- O$_9$Ru$_2$Sr$_3$Ti (space group Cmmm, orthorhombic), under uniaxial strain of +0.75% in the [100] direction: DFT-PBE longest Ru bond length in the first coordination shell 1.993 Å, mean transverse normal strain -0.227 %
- Co$_3$RuSi$_8$ (space group Cmmm, orthorhombic), biaxial ε$_∥$ = -0.75%, (001) plane: DFT-PBEsol longest Ru bond length in the first coordination shell 2.416 Å, strain perpendicular to the (001) plane 0.842 %